Calculated properties

formula & symmetry & case & theory & work function [eV] \\
\hline
cobalt antimony sulfide & P213, #198 & (110) face, outermost layer 2 Sb, subsurface CoSbS & DFT (r2SCAN) & 4.56 \\
Zr4Pd2O & Fd-3m, #227 & (100) face, outermost layer Zr, subsurface 2 Pd & DFT (r2SCAN) & 3.53 \\
TiPo & P63/mmc, #194 & (0001) face, outermost layer half a layer of Po, subsurface Ti & DFT (r2SCAN) & 4.44 \\
Li23Sr6 & Fm-3m, #225 & (111) face, outermost layer 3 Li, subsurface Li & DFT (r2SCAN) & 2.90 \\
Y2Ni2In & Cmmm, #65 & (001) face, outermost layer Ni2In, subsurface 2 Y & DFT (r2SCAN) & 4.37 \\
Mg5In6Sn & Immm, #71 & (011) face, outermost layer half a layer of Sn, subsurface In & DFT (r2SCAN) & 4.00 \\
SrCaCuSi3 & Fmmm & (010) surface, ending in CuSi3 over SrCa & DFT (r2SCAN) & 4.97 \\
Sc2Zn3 & Cmcm, #63 & (021) face, outermost layer ScZn, subsurface Zn & DFT (r2SCAN) & 3.55 \\
V2CrGe & P42/mmc, #131 & (001) face, outermost layer half a layer of Cr, subsurface V2Ge & DFT (r2SCAN) & 3.96 \\
Ruddlesden–Popper Sr4V3O10 & - & (103) face, outermost layer O, subsurface SrO & DFT (r2SCAN) & 3.45 \\
Cu2SiO3 & Imm2, #44 & (051) face, outermost layer CuO, subsurface half a layer of O and Si & DFT (r2SCAN) & 5.77 \\
LaNi3Al9 & R32 & (01-12) surface, ending in Al over Al and 2 Ni & DFT (r2SCAN) & 4.31 \\
Li4NbO4 & I4/m, #87 & (110) face, outermost layer Li, subsurface O & DFT (r2SCAN) & 1.79 \\
Pd3S & Cmcm, #63 & (001) face, outermost layer Pd2S, subsurface Pd & DFT (r2SCAN) & 5.40 \\
TbPdGa2 & Cmcm, #63 & (110) face, outermost layer 2 Ga, subsurface Pd & DFT (r2SCAN) & 4.51 \\
Li2Sr3 & P42/mnm, #136 & (001) face, outermost layer 2 Sr, subsurface Li & DFT (r2SCAN) & 2.56 \\
Cr3Al4 & I4/mmm, #139 & (101) face, outermost layer Al, subsurface Cr and Al & DFT (r2SCAN) & 4.22 \\
Zr4AlC2 & Cmcm, #63 & (021) face, outermost layer Al, subsurface Zr & DFT (r2SCAN) & 3.52 \\
SrMnRhGe2 & I-4m2, #119 & (103) face, outermost layer Mn, subsurface Ge & DFT (r2SCAN) & 3.51 \\
Hf2Au & I4/mmm, #139 & (101) face, outermost layer Hf, subsurface Hf & DFT (r2SCAN) & 3.56 \\
BaNbRhAs2 & I-4m2, #119 & (103) face, outermost layer Rh, subsurface As & DFT (r2SCAN) & 3.74 \\
MgNi6Si6 & P6/mmm, #191 & (10-10) face, outermost layer 2 Si, subsurface 4 Ni & DFT (r2SCAN) & 4.65 \\
Mg4Rh3Cu & I4/mmm, #139 & (101) face, outermost layer Mg, subsurface Rh, Mg and Rh & DFT (r2SCAN) & 3.84 \\
CaIr2P2 & P3221, #154 & (10-10) face, outermost layer P, subsurface Ir & DFT (r2SCAN) & 4.73 \\